At the ωB97M-V/C-PCM//B3LYP-D4 level, the aqueous cleavage of the Ti-N bond of Ti(OH)3-NHTi(OH)3 (a cluster model of the oxidised surface of a nitride of Ti) by NH2OH (by its O) (extra explicit waters: 3, etchant: 1 M, path: new group binds to the metal first) (remark: this method missed its lab check; no saddle was found, so a constrained structure stands in for it; includes the metal's uptake of water; the metal may hold too few waters; forms with a further bridge, which can be much lower, were left out) shows a Gibbs energy of the second transition state relative to the separated reactants (Ti-N breaks, 25 °C) of -23.4 kJ/mol. According to DLPNO-CCSD(T)/CBS//B3LYP-D4 plus ωB97M-V/SMD solvation, the aqueous cleavage of the Si-O bond of Si(OSiH3)(OH)2-OH (a cluster model of SiO2) by water (3 further explicit waters, in pure water, associative path) (remark: this method missed its lab check; in ωB97M-V/SMD it lies below a neighboring minimum, so is no barrier from that side) has a Gibbs energy of the second transition state relative to the separated reactants (2 H transfers, 25 °C) of 93.9 kJ/mol and a Gibbs energy of the third transition state relative to the separated reactants (2 H transfers, 25 °C) of 94.7 kJ/mol. According to PBE0-D3(BJ)/SMD//B3LYP-D4, the Ga(OH)<sub>2</sub>(H<sub>2</sub>O)-PH<sub>2</sub> + Cl<sub>2</sub> reaction in water (Ga–P bond oxidation, cluster model of GaP) (extra explicit H2O: 3, etchant: 1 mol/L, reaction type: multistep oxidation) (remark: this method missed its lab check; in ωB97M-V/SMD it lies below a neighboring minimum, so is no barrier from that side; includes the metal's uptake of water; the metal may hold too few waters) has a Gibbs energy of the second transition state relative to the separated reactants (Ga-P breaks, 25 °C) of -213.5 kJ/mol. At the LC-ωPBE-D3(BJ)/SMD//B3LYP-D4 level, wet-etch cleavage of the Hf–O bond of Hf(OH)<sub>3</sub>–OY(OH)<sub>2</sub>(H<sub>2</sub>O) (doped/mixed HfO<sub>2</sub> cluster model) by HF(aq) with H<sub>3</sub>O⁺(aq) (explicit solvation by 3 extra waters, 1 molar etchant in preassociated form, bond from metal to entering group formed first) (remark: this method missed its lab check; in ωB97M-V/SMD it lies below a neighboring minimum, so is no barrier from that side; includes the metal's uptake of water; the metal may hold too few waters; forms with a further bridge, which can be much lower, were left out) shows a Gibbs energy of the second transition state relative to the separated reactants (H transfer, 25 °C) of -195.2 kJ/mol and a Gibbs energy of the third transition state relative to the separated reactants (Hf-O breaks, 25 °C) of -193.7 kJ/mol. At the PBE0-D3(BJ)/SMD//B3LYP-D4 level, the rupture of the Si–N linkage of Si(NHSiH<sub>3</sub>)(NH<sub>2</sub>)<sub>2</sub>-NH<sub>2</sub>, a molecular model of silicon nitride, by HF together with HCl in aqueous medium (with 3 extra water molecules treated explicitly, 1 mol L⁻¹ preassembled etchant, via an associative pathway) (remark: this method missed its lab check; in ωB97M-V/SMD it lies below a neighboring minimum, so is no barrier from that side) shows a Gibbs energy of the second transition state relative to the separated reactants (2 H transfers, 25 °C) of -56.1 kJ/mol. At the ωB97M-V/C-PCM//B3LYP-D4 level, the Si-Si bond scission of the silicon model cluster SiH<sub>3</sub>-SiH<sub>3</sub> by F⁻ in water (1 further explicit water, etchant at 1 mol/L, associative path) (remark: this method missed its lab check; no saddle was found, so a constrained structure stands in for it; in ωB97M-V/SMD it lies below a neighboring minimum, so is no barrier from that side; with so few waters the separated reactants lie too high, so the etchant seems too reactive) shows a Gibbs energy of the second transition state relative to the separated reactants (Si-Si breaks, 25 °C) of 36.4 kJ/mol. According to PBE0-D3(BJ)/SMD//B3LYP-D4, the aqueous cleavage of the Ti-O bond of TiF3-OSi(OH)3 (a cluster model of a silicate of Ti) by HF (3 further explicit waters, etchant at 1 mol/L, a path on which the metal first binds the new group) (remark: this method missed its lab check; in ωB97M-V/SMD it lies below a neighboring minimum, so is no barrier from that side; includes the metal's uptake of water; the metal may hold too few waters; forms with a further bridge, which can be much lower, were left out) has a Gibbs energy of the second transition state relative to the separated reactants (H transfer, 25 °C) of -30.8 kJ/mol. According to PBE0-D3(BJ)/SMD//B3LYP-D4, the aqueous cleavage of the Si-O bond of Si(OH)3-OGe(OH)3 (a cluster model of SiGe's oxide) by HF2⁻ with NH4⁺ (3 further explicit waters, etchant at 1 mol/L, its parts already together, associative path) (remark: this method missed its lab check; in ωB97M-V/SMD it lies below a neighboring minimum, so is no barrier from that side) has a Gibbs energy of the second transition state relative to the separated reactants (H transfer, 25 °C) of 24.0 kJ/mol and a Gibbs energy of the third transition state relative to the separated reactants (Si-O breaks, 25 °C) of 29.6 kJ/mol.